Simulation summary

Crystal & Symmetry & Functional & Remark & ΔE_mix vs. Imm2 Mg2Cd3STe4 and Imm2 Zn2Cd3STe4 [meV atom⁻¹] \\
\hline
Mg3ZnCd6S2Te8 & P1 & vdW-DF2 & doubtful: it includes the strain energy of another functional's geometry & 0.458 \\